the reaction SiH4* → SiH3* + H* on Ni-terminated δ-Ni2Si(100) (axes b < a < c) precovered with 1.9 (EtCp) per nm² (slab cell with a surface area of 1.57 nm²) was studied in harmonic transition-state theory on r²SCAN+rVV10//rev-vdW-DF2 (remark: the same calculation in rev-vdW-DF2 missed its lab check on clean surfaces' barriers; it may split as it lands), where its base-10 logarithm of the forward reaction rate constant in s⁻¹ at 200 °C equals 12.9, its base-10 logarithm of the forward reaction rate constant in s⁻¹ at 300 °C equals 13.0 and its base-10 logarithm of the forward reaction rate constant in s⁻¹ at 400 °C equals 13.1.
Within B2GP-PLYP-D3(BJ)//ωB97X-D3(BJ), gaseous C3F8 (name: octafluoropropane) (remark: not checked against measurements; the ion is at best metastable) is found to have an adiabatic EA (large bond elongation in the anion) of -0.11 eV and an E(neutral) − E(anion) at the optimised anion geometry (strongly stretched) of 3.02 eV.
aqueous [In(C8H5O4)(OH)(H2O)4]⁺ (octahedral, singlet, ligand bound by 1 carboxyl O, protonated at carboxyl O; ligand, in any protonation state: phthalate) was studied in B3LYP-D4/C-PCM with no outer waters, where its maximum harmonic vibrational wavenumber equals 3806 cm^-1.
One HCl molecule in amorphous SiO2 network (lowest-energy site in one cell, centered 3.03 Å from the nearest atom of the pristine glass, shortest contact H–O 1.90 Å) was studied in r²SCAN+rVV10 (remark: not checked against measurements; a learned potential made the glass), where its solution energy (relative to the free gas, negative if bound) equals -0.46 eV and its zero-point vibrational energy (ZPVE) correction to the solution energy equals 0.06 eV.
Yttrium incorporated on the silicon sublattice in β-silicon nitride (charge +1, spin 1, about Cs symmetry, nucleus: N with 3 Si at 1.73 to 1.75 Å, 2.59 Å from the atom with the most spin) was studied in hybrid DFT (HSE06), where its ¹⁴N Fermi contact hyperfine constant equals 6.01 MHz, its b(¹⁴N) in A∥ = a + 2b equals 3.17 MHz, its ¹⁴N quadrupole coupling constant e²qQ/h equals -1.79 MHz, its ηQ equals 0.02, its site spin magnetisation (Voronoi-cell integration) equals 0.111 electrons and its Ns↑ − Ns↓ in the atom's PAW sphere equals 0.006 electrons.
The band of the bend of SiH bonded to three Si (the higher in wavenumber of 2 such; one mode per cell) at the reacting site before the step SiH3CH3(g) → SiH2CH3* + H* (at two bonded surface atoms (bare Si and bare Si)) on Si(110) slab with H atoms on the remaining surface sites (1.3 nm² per periodic cell) was studied in r²SCAN+rVV10 (remark: not checked against measurements; this method's intensities are noisy on Si and Ge, and weak ones by twofold or more), where its IIR per cell (E ⊥ surface) equals 0.3 km/mol.
Within RPBE on r²SCAN+rVV10 geometries, isolated Ni atom on free-standing monolayer 1H-MoS2 with one Re-for-Mo substitution (remark: not checked against measurements) is found to have a cross-layer diffusion barrier starting at the landing site of 3.25 eV.
the decomposition of surface-bound WH2 to surface-bound WH and hydrogen adatom on W(110) was studied in harmonic transition-state theory on r²SCAN+rVV10//rev-vdW-DF2 (remark: the same calculation in rev-vdW-DF2 missed its lab check on barriers), where its base-10 logarithm of the forward reaction rate constant in s⁻¹ at 200 °C equals 7.8, its base-10 logarithm of the forward reaction rate constant in s⁻¹ at 300 °C equals 8.7, its base-10 logarithm of the forward reaction rate constant in s⁻¹ at 400 °C equals 9.4 and its log10 of the reverse rate constant in s⁻¹ at 300 °C, per site at unit coverages equals 10.2.
the aqueous cleavage of the Ge-N bond of Ge(OH)3-NHGeH3 (a cluster model of germanium oxynitride) by HF with H3O⁺ (3 additional explicit water molecules, 1 M preassociated etchant, associative pathway) was studied in ωB97M-V/SMD//B3LYP-D4 (remark: this method missed its lab check), where its electronic energy of the reactant complex relative to the isolated reactants equals -96.4 kJ mol⁻¹, its electronic energy of the first transition structure (Ge–F formation accompanied by H transfer) measured from the reactants at infinite separation equals -87.8 kJ mol⁻¹, its electronic energy of the adduct intermediate relative to the separated reactants equals -135.5 kJ mol⁻¹, its ΔE(TS2, Ge–N cleavage) relative to separated reactants equals -73.0 kJ mol⁻¹ and its electronic energy of the product complex relative to the isolated reactants equals -145.9 kJ mol⁻¹.
An In atom (bonded to 5 O at 2.06 to 2.26 Å) in In-Ga-O in the amorphous phase (In:Ga at. ratio 2:1) (quenched structure 2, no defects) was studied in DFT (r2SCAN) (remark: such values missed their lab check, which had only other elements; a learned potential made the glass; the sign means little, as η is near 1), where its C_Q(¹¹⁵In) equals 290 MHz and its asymmetry parameter η of the electric field gradient tensor equals 0.99.
An O atom (bonded to 1 H at 0.97 Å, 2 Hf at 2.17 to 2.27 Å and 1 Zn at 2.22 Å; bonded to the added H; 1.2 Å into the amorphous HfO2 from the interface) at an O vacancy with added H (charge +1; 0.4 Å into the amorphous HfO2 from the interface) in a stack of a-HfO2/a-In3GaZn2O8 stack was studied in PBEsol ΔSCF on HSE06 geometries (remark: atoms' shifts narrowly missed their lab check; one small model of the interface; atoms move off their sites; the passivant doesn't stay bonded at the defect; includes this model's interface dipole), where its O 1s XPS peak shift toward higher binding energy from the average position inside the amorphous In3GaZn2O8 before the defect is introduced equals 1.14 eV, its ΔE_init(O 1s) relative to the mean binding energy inside defect-free a-In3GaZn2O8 equals 0.38 eV and its O 1s CLS, screening part (ref. mean line inside defect-free a-In3GaZn2O8) equals 0.76 eV.
Within one-shot HSE06 on r²SCAN+rVV10 orbitals and geometries, a substrate-free ZrO2 film with a thickness of 4 cation layers, cut parallel to the (001) plane of the polar Pca21 crystal (polar axis along c, 1×2 supercell, 1 O²⁻ transferred from the negative to the positive surface per 53 Å²) (remark: not checked against measurements; it may have no barrier to the lower form; only metastable) is found to have a γ_surf (mean of both faces) of 1.76 J/m2 and a ΔE vs. bulk monoclinic (P21/c) of 794.9 meV per cation.